First-principles data

GGA-PBEsol predicts that one layer of pseudomorphic Ni on Ru(0001) (remark: the added element's arrangement is assumed) has an ε_d (surface-layer Ni, E_F = 0) of -1.23 eV.